{"formula": "otherwise H-terminated Ge(110)", "case": "reaction I* + H* → HI(g) (recombinative desorption) at two bonded surface atoms (Ge-I and Ge-H), 1.36 nm² supercell", "xc": "rev-vdW-DF2//r2SCAN+rVV10", "remark": "r2SCAN+rVV10 missed its lab check on barriers", "activation energy [eV]": 1.67, "ΔE‡_rev (adsorbed products) [eV]": 0.04, "E_a,overall incl. desorption (largest energy increase from any state to a later one) [eV]": 1.96}
{"formula": "C", "sg": "Fd-3m", "case": "Si on C's site next to interstitial C, charge +1, spin 1/2, about Cs symmetry, nucleus: C with 3 C at 1.30 to 1.40 Å, part of the defect, 1.3 Å from the atom with the most spin", "xc": "DD-PBE0 on HSE06 geometries", "isotropic ¹³C hyperfine coupling constant [MHz]": -19.0, "b(¹³C) (where A∥ = a + 2b) [MHz]": -2.17, "Voronoi spin population of the atom [electrons]": 0.007}
{"formula": "aminated monoclinic HfO2(001), with 3.8 bridging NH2 and 3.8 bridging OH per nm²", "case": "surface Hf atom (bonded to 6 O, and to F of the adsorbate; 1.6 Å below the adsorbate-free surface's top heavy atom) beside reacted WF6 (split into F5H2NW (with NH2 from the slab, on Hf and O) and F (on Hf)), coverage 0.95 per nm²", "xc": "r2SCAN ΔSCF on r2SCAN+rVV10 geometries", "remark": "its lab check passed, but had no case like this; the surface is metastable, as it has a lower form; other products may be lower; less sure for a transition metal in a compound", "hafnium 4f7/2 core-electron binding energy shift (ΔCEBE) from the same level in the substrate [eV]": 0.44, "initial-state contribution to the Hf 4f7/2 core-level shift relative to the substrate peak [eV]": 0.29, "Hf 4f7/2 final-state shift vs. the substrate line [eV]": 0.15}
{"formula": "bare β-Ga2O3(010)", "case": "surface O atom (bonded to Ga, and to Mo of the adsorbate; 1.0 Å above the adsorbate-free surface's top heavy atom) beside reacted MoF6 (split into F4Mo (on Ga and O) and 2 × F (on Ga)), coverage 0.73 per nm²", "xc": "HSE06 ΔSCF on r2SCAN+rVV10 geometries", "remark": "its lab check passed, but had no case like this; the surface is metastable, as it has a lower form; other products may be lower; less sure, as electrons probably drifted into a level that the hole pulls down", "E_B(O 1s) (adsorbate-free surface E_vac = 0, calibrated to one experimental line) [eV]": 538.42, "oxygen 1s core-electron binding energy shift (ΔCEBE) from the same level in the substrate [eV]": 2.13}